Simulation summary

Task: estimate the r²SCAN+rVV10//rev-vdW-DF2 result for *CoH(PF3)3 → *Co(PF3)3 + *H on the Co/Si-terminated CoSi(100) facet (remark: this method puts whole depositions too far uphill; the energy of spin polarization is rev-vdW-DF2's; the slab's lower magnetic state isn't used).
Answer: reaction energy for separately adsorbed reactants and products -0.09 eV

Q: What does RPBE//r²SCAN+rVV10 give for the etch step *NbCl4 + *Cl → NbCl5(g) (the Nb is an adatom, and takes Cl from the terrace) on Nb(110) + 0.8 Cl nm⁻² (terrace) (simulation cell with a 1.23 nm² cross-section parallel to the surface) (remark: not checked against measurements; its electronic state is in doubt)?
A: The energy of reaction forming the adsorbed product, lowest-energy structure found is 0.47 eV and the desorption energy of the gaseous product from its lowest adsorbed form found is 3.88 eV.